Calculated properties

According to r2SCAN, AlCuF$_{6}$ (space group R$\bar{3}$) (remark: without LO-TO splitting) has a highest-frequency Γ mode without LO–TO splitting of 636 1/cm. According to r2SCAN, CsO$_{2}$Tl (space group R$\bar{3}$m) (remark: without LO-TO splitting) has a highest-frequency Γ mode without LO–TO splitting of 412 1/cm.